thermal ALD of TiSi on Si-terminated TiSi(210) (axes b < c < a) from Ti(N(CH3)2)3Cp, then SiH2Cl2, doses: 10 Pa for 2 s then 100 Pa for 10 s, with 5 s purges
functional: a mean-field microkinetic model on rev-vdW-DF2 (worse than guessing on published processes)
remark: this model missed its lab check; the model has no sink for the precursor's carbon, so any that stays limits growth; some by-products' volatility is assumed; no growth of TiSi, with solid SiC favoured; that may be false, as this functional puts deposition too far uphill
net GPC (Si, 100 °C): 0.00 atoms/nm²
net GPC (Ti, 100 °C): 0.00 atoms/nm²
net GPC (Si, 200 °C): 0.00 atoms/nm²
net GPC (Ti, 200 °C): 0.00 atoms/nm²
net GPC (Si, 300 °C): 0.0065 atoms/nm²
net GPC (Ti, 300 °C): 0.00 atoms/nm²

thermal ALD of TiSi2 on Si/Ti-terminated C54-TiSi2(131) (axes a < b < c) from Ti(N(CH3)2)2Cl2, then Si2H6, doses: 10 Pa for 2 s then 100 Pa for 10 s, with 5 s purges
functional: a mean-field microkinetic model on RPBE//rev-vdW-DF2 (worse than guessing on published processes)
remark: this model missed its lab check; growth from the precursor alone may be false; the model has no sink for the precursor's carbon, so any that stays limits growth; saturation is unsure, as dense layers rebuild the surface; no growth of TiSi2; that may be false, as this functional puts deposition too far uphill
net GPC (Si, 300 °C): 0.0097 atoms/nm²
net GPC (Ti, 300 °C): 0.00 atoms/nm²
net GPC (Si, 400 °C): 0.055 atoms/nm²
net GPC (Ti, 400 °C): 0.028 atoms/nm²

thermal ALD of ZrSi2 on Si-terminated ZrSi2(021) (axes c < a < b) from ZrF4, then Si2Cl6, then H2, doses: 10 Pa for 2 s then 100 Pa for 10 s then 100 Pa for 10 s, with 5 s purges
functional: a mean-field microkinetic model on optB88-vdW//rev-vdW-DF2 (worse than guessing on published processes)
remark: this model missed its lab check; some by-products' volatility is assumed; no growth of ZrSi2; that may be false, as this functional puts deposition too far uphill
net GPC (Si, 400 °C): -0.073 atoms/nm²
net GPC (Zr, 400 °C): -0.036 atoms/nm²